DFT results

| compound | space group | system | functional | remark | result |
|---|---|---|---|---|---|
| Al3GaP4S12Se4 | P1 | -1% biaxial strain in the (001) plane | DFT-PBEsol | - | mean electron effective mass 0.66 electron masses |
| wurtzite indium monoantimonide | P63mc | sheared by +2.25% between the [11-20] and [0001] axes | DFT-HSE06 | doubtful: the k-mesh, or the interpolation on it, may be too coarse | energy relative to the unstrained cell 1.302 meV/atom; shear stress 0.521 GPa |
| ordered Cd0.6Hg0.4Se | Imm2 | - | N12-SX | - | theoretical band gap 0.74 eV |
| AlRuNbMg | F-43m | - | DFT-PBEsol | without LO-TO splitting | highest zone-center phonon frequency 367 cm⁻¹ |
| ordered Sc0.75Ga0.25N | P-6m2 | - | DFT-PBEsol | - | volume 12.7 Å³ per atom |
| FeV4Te4 | I4/m | - | PET-OMat-S (machine-learned potential) | - | volume 20.4 Å³ per atom |
| ordered Hf0.25Ti0.75O2 | Immm | +1.6% uniaxial strain parallel to [100] | DFT-HSE06 | - | theoretical band gap 3.53 eV |
| Sn2CrO6 | P42/mnm | -2.4% uniaxial strain parallel to [110] | DFT-HSE06 | - | net magnetic moment 0.22 μB per atom |
| Sc6Mg2N | Fm-3m | - | PET-MAD-S 1.6 (machine-learned potential) | without LO-TO splitting | highest zone-center phonon frequency 464 cm⁻¹ |
| CuPd | Pnma | - | DFT-r2SCAN | - | energy relative to the CsCl type structure 20.73 meV/atom |
| CdNi2Pd | P4/mmm | - | PET-OMat-S (machine-learned potential) | - | elastic constant C44 75.75 GPa; Poisson's ratio (Hill average) 0.352; longitudinal speed of sound in a polycrystal 4.544 km/s; transverse speed of sound in a polycrystal 2.173 km/s; elastic Debye temperature 300.9 K |
| hexagonal close-packed elemental ruthenium | - | - | GW (G0W0 from PBE) | - | density of states within about 0.2 eV of the Fermi level 0.754 states/eV per atom |
| CrTaSi3C5 | P3m1 | - | MVS | - | density of states within about 0.2 eV of the Fermi level 0.238 states/eV per atom; spin polarisation near the Fermi level -30.49 %; largest spin moment on one atom 2.369 μB |
| Ag2CaSi2 | I4/mmm | (100) plane strained biaxially by -2.4% | vdW-DF-C09 | - | volume 18.3 Å³ per atom |
| NdIrInGa4 | P4/mmm | - | DFT-r2SCAN | doubtful: it includes the strain energy of another functional's geometry | formation energy -0.17 eV per atom |
| F | Cmce | at 2 GPa | B3LYP | - | theoretical band gap 6.43 eV |